Computed values

r²SCAN on HSE06 geometries predicts that Sn_{C}-B_{C} in diamond (carbon) (charge 0, spin 1/2, about C3v symmetry, nucleus: C with 4 C at 1.51 to 1.56 Å, 4.37 Å from the atom with the most spin, mean of 3 alike) has a net spin on the atom (in its Voronoi cell) of 0.012 electrons. DD-PBE0 on HSE06 geometries gives Re_{Si} in 4H-silicon carbide (4H polytype, charge +1, spin 1, on the quasi-cubic site of Si, about C3v symmetry, nucleus: Re with 4 C at 1.97 to 1.99 Å, part of the defect and with the most spin) a net spin on the atom (in its Voronoi cell) of 1.378 electrons. PBEsol on HSE06 geometries gives O on As's site next to S on As's site in zinc-blende GaAs (space group F-43m) (charge +1, spin 1/2, about Cs symmetry, nucleus: As with 4 Ga at 2.45 to 2.46 Å, 6.23 Å from the atom with the most spin, mean of 2 alike) (remark: this charge is never the stable one) a net spin on the atom (in its Voronoi cell) of 0.019 electrons. r²SCAN on HSE06 geometries predicts that W_{Hf}-C_{O} in monoclinic hafnium oxide (charge +1, spin 1/2, on the O site with 4 Hf at a mean 2.20 Å, about C1 symmetry, nucleus: Hf with 6 O at 2.03 to 2.23 Å and 1 C at 2.44 Å, 2.44 Å from the atom with the most spin) (remark: this charge is never the stable one) has a net spin on the atom (in its Voronoi cell) of 0.046 electrons. DD-PBE0 on HSE06 geometries predicts that Au_{Ga} in 3C-gallium phosphide (charge -1, spin 1/2, about Cs symmetry, nucleus: Ga with 4 P at 2.32 to 2.37 Å, 5.95 Å from the atom with the most spin) has a net spin on the atom (in its Voronoi cell) of 0.010 electrons. PBEsol on HSE06 geometries predicts that Ni_{Y} in cubic yttrium oxide (charge -2, spin 1/2, on the Y site with 6 O at a mean 2.28 Å, about C1 symmetry, nucleus: Ni with 3 O at 2.01 to 2.06 Å, part of the defect and with the most spin) has a net spin on the atom (in its Voronoi cell) of 0.913 electrons. HSE predicts that P_{Si}-La_{Hf} in hafnon (hafnium silicate) (charge +1, spin 1/2, about C2v symmetry, nucleus: Si with 4 O at 1.61 to 1.62 Å, 4.18 Å from the atom with the most spin, mean of 2 alike) has a net spin on the atom (in its Voronoi cell) of -0.004 electrons, a net s spin on the atom (in its PAW sphere) of -0.001 electrons and a net p spin on the atom (in its PAW sphere) of -0.002 electrons. r²SCAN on HSE06 geometries predicts that Ca on Ga's site next to a vacancy of Ga in β-Ga2O3 (space group C2/m) (charge -1, spin 1/2, on the Ga site with 4 O at a mean 1.84 Å and the Ga site with 6 O at a mean 2.00 Å, about C1 symmetry, nucleus: O with 1 O at 1.30 Å, 1 Ga at 2.18 Å and 1 Ca at 2.37 Å, with the most spin) has a net spin on the atom (in its Voronoi cell) of 0.476 electrons. r²SCAN on HSE06 geometries gives Hf on Si's site next to S on O's site in alpha-quartz SiO2 (space group P3221) (charge -1, spin 1/2, about C1 symmetry, nucleus: Si with 4 O at 1.60 to 1.62 Å, 4.89 Å from the atom with the most spin) (remark: this charge is never the stable one) a net spin on the atom (in its Voronoi cell) of 0.009 electrons. DD-PBE0 on HSE06 geometries gives Mn on Zr's site in monoclinic ZrO2 (space group P21/c) (charge -1, spin 2, about C1 symmetry, nucleus: Zr with 7 O at 2.06 to 2.31 Å, 3.3 Å from the atom with the most spin) a net spin on the atom (in its Voronoi cell) of 0.006 electrons. PBEsol on HSE06 geometries predicts that S_{Si}-As_{Si} in diamond cubic silicon (space group Fd-3m, no. 227) (charge 0, spin 1/2, about Cs symmetry, nucleus: Si with 4 Si at 2.36 to 2.37 Å, 5.87 Å from the atom with the most spin, mean of 2 alike) (remark: the cell is far too small for this state) has a net spin on the atom (in its Voronoi cell) of 0.009 electrons. HSE predicts that Na_{Mg}-Ga_{Mg} in periclase (magnesium oxide) (charge -1, spin 1/2, about C2v symmetry, nucleus: Ga with 6 O at 2.08 to 2.29 Å, part of the defect and with the most spin) (remark: this charge is never the stable one) has a net spin on the atom (in its Voronoi cell) of 0.392 electrons, a net s spin on the atom (in its PAW sphere) of 0.386 electrons, a net p spin on the atom (in its PAW sphere) of 0.015 electrons and a net d spin on the atom (in its PAW sphere) of -0.003 electrons. r²SCAN on HSE06 geometries gives Zr_{Al}-Zn_{Al} in wurtzite aluminum nitride (charge -1, spin 1/2, about Cs symmetry, nucleus: Zn with 4 N at 1.99 to 2.06 Å, part of the defect, 2.87 Å from the atom with the most spin) a net spin on the atom (in its Voronoi cell) of 0.018 electrons. PBEsol on HSE06 geometries gives Hf on La's site next to N on O's site in hexagonal La2O3 (space group P-3m1) (charge +1, spin 1/2, on the O site with 6 La at a mean 2.73 Å, about C1 symmetry, nucleus: La with 7 O at 2.35 to 2.85 Å, 4.83 Å from the atom with the most spin) (remark: this charge is never the stable one) a net spin on the atom (in its Voronoi cell) of 0.003 electrons. DD-PBE0 on HSE06 geometries predicts that B on Ga's site next to P on N's site in wurtzite GaN (space group P63mc) (charge +1, spin 1/2, about Cs symmetry, nucleus: P with 1 B at 2.15 Å and 3 Ga at 2.25 to 2.26 Å, part of the defect and with the most spin) (remark: this charge is never the stable one) has a net spin on the atom (in its Voronoi cell) of 0.336 electrons. r²SCAN on HSE06 geometries predicts that Hf_{Al}-Hf_{Al} in sapphire (alumina) (charge -1, spin 1/2, about Ci symmetry, nucleus: Hf with 6 O at 2.07 to 2.21 Å, part of the defect and with the most spin, mean of 2 alike) has a net spin on the atom (in its Voronoi cell) of 0.313 electrons.